According to r2SCAN, ScOBr (P4/nmm) has a net magnetic moment of 0.00 μB per atom.
According to r2SCAN+rVV10, Na₂SiP₂ (Ibam, #72) has a net magnetic moment of 0.00 μB per atom.
According to r2SCAN, Li6NiSi2 (R-3m) has a net magnetic moment of 0.00 μB per atom.
At the PBEsol level, PdAgBe₄ (F4̄3m, #216) shows a net magnetic moment of 0.00 μB per atom.